First-principles data

Task: estimate the WC result for tetragonal ordered Zn0.5Cd0.5S (P-4m2) (remark: doubtful: it includes the strain energy of another functional's geometry).
Answer: energy of mixing from CdS and ZnS in the F-43m structure 16.24 meV/atom